{"formula": "MnP-type PtGe", "case": "(1 0 0) surface plane, 8.6 Å thin film", "xc": "DFT (PBEsol)", "work function φ [eV]": 4.87}
{"formula": "Ti4CN", "sg": "I-4m2", "case": "(1 0 0) surface plane, 8.3 Å thin film", "xc": "DFT (PBE)", "work function φ [eV]": 2.97}